* Hf2PdZn2 (I4/mmm, No. 139): DFT-PBEsol ρ 11.89 g/cm3, electronic density of states at the Fermi level N(E_F) 0.80 per eV per atom
* YAuSb (F-43m, No. 216): DFT (r2SCAN) ρ 8.71 g/cm3, ΔE vs. competing phases 190 meV/atom, crystal binding energy relative to isolated atoms 4.17 eV/atom, electronic density of states at the Fermi level N(E_F) 0.69 per eV per atom
* CsRbBa2F6 (P21/m, No. 11): DFT (r2SCAN) ρ 4.69 g/cm3, ΔE vs. competing phases 62 meV/atom, crystal binding energy relative to isolated atoms 4.67 eV/atom
* YZrTe (I4/mmm, No. 139): r2SCAN+rVV10 ρ 6.89 g/cm3, ΔE vs. competing phases 53 meV/atom, crystal binding energy relative to isolated atoms 5.27 eV/atom, electronic density of states at the Fermi level N(E_F) 0.54 per eV per atom
* Mg2Au3PaO6 (P63/mcm, No. 193): DFT (r2SCAN) ρ 9.52 g/cm3, ΔE vs. competing phases 33 meV/atom, crystal binding energy relative to isolated atoms 5.21 eV/atom
* LiZnAlF6 (P2, No. 3): DFT (r2SCAN) ρ 3.96 g/cm3, ΔE vs. competing phases 25 meV/atom, crystal binding energy relative to isolated atoms 4.60 eV/atom
* PbBi2O6 (P-31m, No. 162): DFT (r2SCAN) ρ 8.28 g/cm3, ΔE vs. competing phases 71 meV/atom, crystal binding energy relative to isolated atoms 3.67 eV/atom
* Rb2PoI6 (Fm-3m, No. 225): r2SCAN+rVV10 ρ 4.74 g/cm3, ΔE vs. competing phases 17 meV/atom, crystal binding energy relative to isolated atoms 2.36 eV/atom